Calculated properties

compound  symmetry  system  method  remark  result
Cu2 Rh2 Zn3  R-3m  -  r²SCAN  -  density of states within about 0.4 eV of the Fermi level 0.466 states/eV per atom
rubidium hydrosulfide  R3m  (11-20) surface, 12.9 Å thick film  r2SCAN+D3(BJ)  -  electron affinity 1.2 eV
Al1 N2 Ta1  P3m1  (11-20) surface, 6.2 Å thick film  PBEsol  -  ionization energy 3.8 eV
La2 N3 Ru1  Immm  O_N defect (next to 2 Ru), 1/15 substitution  r²SCAN  -  substitution energy -3.1 eV
Sr4MoVO8  Cmmm  neutral Sr interstitial, 28-atom cell, from the pure elements  r²SCAN  doubtful  formation energy 3.7 eV
RhPt2  -  (001) film, about 12 Å thick, with Pd for the outermost Pt  LDA  -  work function 5.3 eV
Mg9Zr3Zn2Cu22  P31m  middle pair  SG4  -  density of states within about 0.4 eV of the Fermi level 0.411 states/eV per atom
Mo1 Pt2 Si3  Pmc21  In_Si defect (next to 1 Mo, 5 Pt and 2 Si), 1/12 substitution  rev-vdW-DF2  doubtful: it includes the strain energy of another functional's geometry  substitution energy 1.1 eV